First-principles data

According to PBEsol, half-Heusler TiNiSi has an enthalpy of formation of -0.82 eV per atom.

According to PBEsol, TaHfSe4 in #10 (remark: doubtful: it includes the strain energy of another functional's geometry) has an enthalpy of formation of -1.06 eV per atom.

At the PBEsol level, ordered InGa0.5Al0.5S3 in #146 (R3 order with 50% unlike pairs) shows an enthalpy of formation of -0.70 eV per atom.

At the PBE level, Sr3Fe8B6 in #69 shows an enthalpy of formation of -0.06 eV per atom.

According to PBE, caesium aluminium hydride in #119 has an enthalpy of formation of -0.19 eV per atom. As measured, CsAlH4 (phase not stated) has a formation enthalpy of -165 kJ/mol (298 K).

At the MACE-MPA-0 (machine-learned potential) level, In2Al5BN8 in #156 shows an enthalpy of formation of -0.83 eV per atom.

According to SCAN, MgPbO3 in R3c (remark: doubtful: it includes the strain energy of another functional's geometry) has an enthalpy of formation of -1.81 eV per atom.

At the MACE-MPA-0 (machine-learned potential) level, YScIn2O6 in #146 shows an enthalpy of formation of -2.68 eV per atom.

According to MS2, Sn6C5 in #12 (remark: doubtful: it includes the strain energy of another functional's geometry) has an enthalpy of formation of 1.12 eV per atom.

At the PBE+D3 level, SnZnO2 in #99 (remark: doubtful: it includes the strain energy of another functional's geometry) shows an enthalpy of formation of -1.12 eV per atom.

At the r2SCAN level, Na3ScF2Cl4 in I4/mmm shows an enthalpy of formation of -2.53 eV per atom.

At the LAK level, lead hafnium oxide in #74 (remark: doubtful: it includes the strain energy of another functional's geometry) shows an enthalpy of formation of -2.95 eV per atom.

According to PBE, Zr2As3NS12 in #6 has an enthalpy of formation of -0.32 eV per atom.

At the rev-vdW-DF2 level, WMo3Te8 in P-6m2 shows an enthalpy of formation of -0.21 eV per atom.

According to PW91, TaWRu2 in #47 (remark: doubtful: it includes the strain energy of another functional's geometry) has an enthalpy of formation of -0.06 eV per atom.

At the PBEsol level, Ni3Ag3Sn2 in #25 (remark: doubtful: it includes the strain energy of another functional's geometry) shows an enthalpy of formation of 0.14 eV per atom.